DFT results

| compound | system | functional | remark | result |
|---|---|---|---|---|
| SiO2(101) surface (α-cristobalite) bearing 4.9 OH/nm² as single silanols | reaction O-WCl4* + BEt3 → O-WEtCl3* + BEt2Cl (ligand swap with a co-reactant; following O-H* + WCl5 → O-WCl4* + HCl; the grafted W is bonded to one O and one OH of the surface), 1.63 nm² cell | HSE06-D3(BJ)//r2SCAN+rVV10 with a ωB97M-V cluster correction | not checked against measurements; the reference surface relaxed to a lower form | E_ads before reaction (negative = bound) -0.66 eV; reaction energy ΔE, separated reactants → separated products -0.02 eV; ΔE_rxn from the separated reactants to the adsorbed products, prior to desorption -0.28 eV; energy of desorption of the gaseous product 0.26 eV |
| Si(111), with one Cl on each top Si atom | etch step (*Si)3SiCl + Br(g) → (*Si)2SiBrCl + *Si• (Br• breaking the Si-Si back bond), 1.15 nm² cell | HSE06-D3(BJ)//r2SCAN+rVV10 with a ωB97M-V cluster correction | not checked against measurements; without the halogen atom's spin-orbit coupling | E_ads before reaction (negative = bound) -0.17 eV; reaction energy with the separated reactants as the zero of energy 0.53 eV |